Within ωB97X-D3(BJ), gaseous CHClBrI⁻ (doublet, in loosely held pieces, anion of: bromochloroiodomethane) is found to have a Hirshfeld spin population on the H atom of 0.04, a Hirshfeld spin population on the Cl atom of 0.16, a Hirshfeld spin population on the Br atom of 0.14 and a Hirshfeld spin population on the I atom of 0.00.
Within HSE06, the V_Si-Sb_Si complex in 4H-silicon carbide in #186 (in the energetically most favorable arrangement on its migration route) (remark: a rival form or path lies close; not checked against measurements) is found to have an Ω_rel for q = +1 with EF at the valence-band maximum of -1.8 Å3 and a relaxation volume (charge state +1, electron reservoir at the CBM) of -1.4 Å3.
Within r2SCAN+rVV10//rev-vdW-DF2, an adlayer of atomic Si on Si-terminated MnP-type RhSi(011) (axes b < a < c) (1.58 nm² cell) (remark: not checked against measurements) is found to have an integral formation energy per adsorbate at 0.6 nm⁻², SiH4(g)/H2(g) references of -0.46 eV, an integral formation energy per adsorbate at 2.5 nm⁻², SiH4(g)/H2(g) references of -0.40 eV, an integral formation energy per adsorbate at 7.6 nm⁻², SiH4(g)/H2(g) references of -0.29 eV, an integral formation energy per adsorbate at 10.1 nm⁻², SiH4(g)/H2(g) references of -0.29 eV, an integral formation energy per adsorbate at 12.6 nm⁻², SiH4(g)/H2(g) references of -0.30 eV and an integral formation energy per adsorbate at 15.2 nm⁻², SiH4(g)/H2(g) references of -0.25 eV.
W_Ga-H complex near the a-SiO2/a-InGaZnO4 interface (in the amorphous InGaZnO4, 6.1 Å away from interface 1) was studied in HSE06 (remark: one site in one model; shallow levels aren't counted; the passivant doesn't stay bonded at the defect; includes a wider rearrangement of the stack), where its lowest-formation-energy charge state with the Fermi level at the valence band edge of amorphous InGaZnO4 equals 4 e and its thermodynamically stable charge state for EF at the a-InGaZnO4 CBM equals 3 e.
CNH2(ads) → CNH(ads) + H(ads) on HfSi(210) (Si termination, b < c < a setting) was studied in rev-vdW-DF2, where its length of the breaking N-H bond in the transition state equals 1.55 Å, its ν‡ (magnitude of the imaginary frequency, fixed slab) equals 1194 cm⁻¹, its net QTAIM charge on the adsorbate in the transition state equals -1.55 e and its zero-point energy contribution to the forward activation barrier equals -0.24 eV.
a Ga vacancy decorated with 3 H near the a-Al2O3/a-InGa3Zn2O8 heterointerface (in the amorphous InGa3Zn2O8, 2.2 Å away from interface 1) was studied in HSE06 (remark: one site in one model; this method missed its lab check), where its 17O isotropic hyperfine interaction at the main spin-bearing atom, charge state +3 equals -52.5 MHz.
The reaction [C2H5O]* + MoOCl4 → Cl* + [C2H5O]MoOCl3 at a full inhibitor layer of ethanol (bound by EtOH → C2H5O* + ½ H2; 6.7 per nm²) on bare TiN(100) (1.78 nm² cell) was studied in optB88-vdW//r2SCAN+rVV10 (remark: not checked against measurements; from a constrained structure, not a true saddle; the adsorbed precursor is ionized, so this holds only at about one per cell), where its surface reaction barrier starting from the adsorbed state equals 2.23 eV.
Within LAK ΔSCF on r2SCAN geometries, an O atom (of a hydroxyl; neighbours In at 2.19 Å (which has 6 O), In at 2.23 Å (6 O), In at 2.40 Å (5 O); H at 0.980 Å; 0.98 Å from the defect) at interstitial H (charge +1; as a hydroxyl; nearest metals In at 2.6 Å, In at 2.6 Å, In at 2.9 Å, In at 3.2 Å and Ga at 3.4 Å) in amorphous indium gallium oxide with an atomic In:Ga ratio of 2:1 (remark: a learned potential made the glass; without the cell's charged background, about 0.2 eV higher per unit of positive charge) is found to have a XPS chemical shift ΔEb of the O 1s level relative to its mean in the defect-free film of 1.81 eV.
B1-phase AlN with Mg occupying 25% and Si occupying 25% of cation sites (cell and ions relaxed to zero stress, single Al24Mg12Si12N48 SQS cell) was studied in r2SCAN+rVV10, where its cell volume divided by the number of cation sites equals 16.68 Å3.
H2_ads → 2 H_ads on Ru(10-15) (preadsorbed Cp, 2.4 nm⁻²) (periodic surface cell of 1.69 square nanometres) was studied in harmonic transition-state theory on rev-vdW-DF2 (remark: this method missed its lab check on clean surfaces' barriers; the search may have missed a lower arrangement of the layer), where its log10 of the reverse reaction rate per site in s⁻¹ at unit coverages and 300 °C equals 7.7 and its log10(sr) at 300 °C, with sr the reactive sticking coefficient without blocking by the layer equals 0.0.
Within r2SCAN ΔSCF on r2SCAN+rVV10 geometries, a surface O atom (bonded to Al, and to Hf of the adsorbate; 2.1 Å above the adsorbate-free surface's top heavy atom) beside the adsorbed product of the step HfCl3* → HfCl2* + Cl* (earlier: HfCl4 dissociates at its bond to Cl) on bare α-Al2O3(0001) (coverage 0.73 per nm²) (remark: its lab check passed, but had no case like this; the product may have lower forms) is found to have an O 1s binding energy (referenced to the vacuum level of the adsorbate-free surface, calibrated to one measured line) of 535.63 eV, a ΔEB(O 1s) relative to the substrate line of 0.29 eV, an O 1s XPS shift due to initial-state effects, measured from the substrate's own peak of 0.55 eV and a final-state contribution to the O 1s core-level shift relative to the substrate peak of -0.26 eV.
An ordered monolayer of the phosphonic acid C12H27O3P (R-PO(OH)2 → RPO3* + H2, R = dodecyl) on bare Ta(110) (4.35 molecules per nm², 1 per cell) was studied in rev-vdW-DF2 (remark: this kind of calculation missed its lab check; such changes were mostly too negative), where its work-function modification Δϕ due to the coating equals -2.16 eV.
Within r²SCAN, tetragonal molybdenum disilicide (MoSi2) in #139 (C11b-type, uniaxial deformation normal to the (100) plane, zero transverse strain) is found to have a volumetric strain at a tensile strain of 1.2% of 1.2 %, a volumetric strain at a tensile strain of 3% of 3.0 %, a volumetric strain at a tensile strain of 6% of 6.0 %, a volumetric strain at a tensile strain of 9% of 9.0 %, a volumetric strain at a tensile strain of 12% of 12.0 % and a volumetric strain at a tensile strain of 15% of 15.0 %.
Within scalar-relativistic MP2, an isolated neutral H–Rb atom pair (lowest-energy state found, with respect to the isolated atoms) (remark: not checked against measurements) is found to have an interaction energy ΔE_int at 0.05 Å of 7143.7 eV, an interaction energy ΔE_int at 0.07 Å of 4477.5 eV, an interaction energy ΔE_int at 0.1 Å of 2630.3 eV, an interaction energy ΔE_int at 0.125 Å of 1834.8 eV, an interaction energy ΔE_int at 0.15 Å of 1335.6 eV and an interaction energy ΔE_int at 0.2 Å of 769.4 eV.
Within HSE06 on r2SCAN geometries, a Zn atom (neighbours O at 1.88, 1.95, 2.03 and 2.07 Å; H at 1.92 Å; nearest metal Zn at 2.81 Å; 1.92 Å from the defect) at interstitial H (charge 0; as H on metal; nearest metals Zn at 1.7 Å, Zn at 1.9 Å, Zn at 2.9 Å, Zn at 3.0 Å and Ga at 3.1 Å) in amorphous gallium zinc oxide with an atomic Ga:Zn ratio of 1:2 (remark: a learned potential made the glass; this form is never the stable one in HSE06) is found to have a s-orbital spin population in the atom's PAW sphere of -0.008 electrons, a p component of the local spin magnetization in the PAW sphere of 0.002 electrons and a d-projected spin population within the atomic PAW sphere of 0.044 electrons.
Within TASK, interstitial H near the interface of SiO2 on Si(001) under 1.5% biaxial tension (on the a-SiO2 side, 5.5 Å from interface 1, bonds: 1 O at charge +1, 1 Si at charge -1) (remark: one site in one model; one charge is only metastable; the same calculation in HSE06 missed its lab check) is found to have a Fermi energy relative to the Si VBM at which charge states +1 and 0 are equally stable of 1.11 eV and a Fermi energy relative to the Si VBM at which charge states 0 and -1 are equally stable of -0.16 eV.
Within transition-state theory on HSE06-D3(BJ)//r2SCAN+rVV10, the reaction O-H* + HfCp2Me2 → O-Hf(C5H5)2Me* + CH4 (HfCp2Me2 = bis(cyclopentadienyl)dimethylhafnium) at a full inhibitor layer of acetic acid (bound by AcOH + OH* → C2H3O2* + H2O; 6.7 per nm²), less one molecule per cell, on non-crystalline HfO2 with 6.7 surface OH groups per square nanometer (1.19 nm² periodic slab, gas held at 10 Pa) (remark: not checked against measurements; a surface atom is drawn up, over an unknown barrier; an unconfirmed saddle; one patch of a glass that a learned potential made; with estimated vibrations) is found to have an activation energy of the reaction from the adsorbed state, from the local Arrhenius slope at 250 °C of 1.49 eV, a log10 of the forward rate constant from the adsorbed state (s⁻¹) at 250 °C of -2.8, a common logarithm of the rate coefficient for the reverse process (per second) at 250 °C of -11.0 and a log10 of the reaction probability at 250 °C of -14.3.
Within rev-vdW-DF2//r2SCAN+rVV10, the removal of one surface atom as GeCl(g) on Si0.5Ge0.5(100)-(2×1), with one H on each dimer atom, after replacing 4.9 H per nm² by Cl (1.23 nm² cell) (remark: not checked against measurements; an upper bound; one random arrangement of the alloy) is found to have a minimum removal energy over the sites sampled, any ligands coming from the surface of 4.49 eV.
An O atom (neighbours Zn at 2.02 Å (which has 4 O), Zn at 2.04 Å (4 O), In at 2.18 Å (5 O), In at 2.21 Å (6 O)) in amorphous In-Ga-Zn-O (In:Ga:Zn = 5:1:3) (defect-free, melt-quenched sample 3, broadened by 1 eV, energy scale aligned to the experimental peak of ZnO) was studied in r2SCAN with a full core hole (remark: such values missed their lab check; a learned potential made the glass), where its O K-edge absorption threshold (taken at a cross-section of 0.25 Mb) equals 531.56 eV, its intensity-weighted mean energy of the O K-edge absorption (528–548 eV) equals 538.44 eV, its oxygen K-edge absorption peak energy (1st of 5 peaks) equals 533.0 eV, its E_peak (O K-edge XAS, 2nd of 5 peaks) equals 535.6 eV, its O K-edge absorption peak energy (3rd of 5 peaks) equals 539.1 eV and its oxygen K-edge absorption peak energy (4th of 5 peaks) equals 543.4 eV.
Within HSE06, H interstitial in a TiN(001)/amorphous HfO2/TiN(001) stack containing 5.2 additional O per nm² (9.9 Å from the electrode surface plane at interface 1, inside amorphous HfO2, 8.6×10¹³ cm⁻²) (remark: one site in one model) is found to have a defect charge state with EF aligned to the electrode Fermi level of 1 e, a Bader electron transfer from the defect to the electrode of 0.41, a length of the shortest bond formed by the H atom, with O of 0.970 Å and a hydrogen Bader charge of 0.64 e.
Within HSE06, beryllium-doped ZrO2 in the polar Pca2_1 phase, Be on 3.12% of cation sites with compensating V_O on 1.56% of O sites (unstressed, one Zr31BeO63 special quasi-random structure, single-domain, long axis labelled 1, positive 3 along the polarization relative to the fluorite parent phase) (remark: not checked against measurements) is found to have a d33,f of a substrate-clamped film along the c axis of -7.53 pm/V.
cleavage of the ReOCl–O bond in gas-phase ReO2Cl was studied in CCSD(T)//ωB97X-D3(BJ) (remark: not checked against measurements; some of this molecule's thresholds have a large triples correction), where its bond dissociation energy D_0 equals 6.84 eV.
TiO2 (rutile) ((101) thin film, 50% of the lattice misfit with WO2 taken up elastically, P1 symmetry) was studied in r2SCAN+rVV10 (remark: not checked against measurements; its symmetry isn't settled), where its strain energy relative to the unstrained cell equals 38.5 meV per formula unit, its avg. in-plane stress (tensile +, compressive −) equals 7.5 GPa, its film in-plane strain set through the basal cell parameter (positive in tension) equals 3.31 % and its c-parameter misfit strain imposed on the film plane (+ tensile, − compressive) equals -3.03 %.
Within r²SCAN, the 28 Ga atoms in amorphous In-Ga-Zn-O (In:Ga:Zn = 2:2:1) (non-defective cell, melt-quench realization 8) (remark: not checked against measurements; a learned potential made the glass) is found to have a standard deviation of the initial-state Ga 1s core-level shift across atoms of 0.21 eV, a lowest Ga 1s binding energy relative to the mean over Ga atoms (initial state) of -0.45 eV and an initial-state EB,max − ⟨EB⟩ for the Ga 1s level of these atoms of 0.42 eV.